First-principles data

At the OFR2 level, ordered CaGa₁.₅Al₀.₅(010) surface (space group Cm, no. 8) (9.0 Å thick film) shows an average DOS within approximately ±0.2 eV of the Fermi level of 0.525 states/eV per atom.
At the DFT-PBEsol level, PdSn₄ (space group C2/m, no. 12) shows an average DOS within approximately ±0.4 eV of the Fermi level of 0.456 states/eV per atom.